Calculated properties

Rb2MnCl5 (Cmc21) by r²SCAN+U+rVV10 => largest atomic moment 3.78 μB, magnetisation 0.20 T, lead of parallel spins over the best other order 2 meV per magnetic atom
As₄Br₅Cs₇Fe₄ (P4/mmm), double counting: following, kelvin: 600 by PBEsol+DMFT at 600 K, paramagnetic => paramagnet's gap by DMFT 0.0 eV, paramagnet's largest lasting local moment along one axis by DMFT 3.5 μB, largest instantaneous local moment along one axis by DMFT 3.61 μB
AuBa₃BiI₂ (P4/mmm) by HSE => formation energy -1.34 eV per atom
vacancy-ordered double perovskite Br₆Rb₂Sn by PBEsol, harmonic => lowest optical phonon at Γ (negative if imaginary) by PBEsol -15 cm⁻¹, highest phonon at Γ without the LO shift by PBEsol 211 cm⁻¹, lowest phonon among the waves that double the cell (negative if imaginary) by PBEsol -13 cm⁻¹, most imaginary phonon (negative, or 0 if there is none) by PBEsol -15 cm⁻¹, top of the phonon spectrum by PBEsol 230 cm⁻¹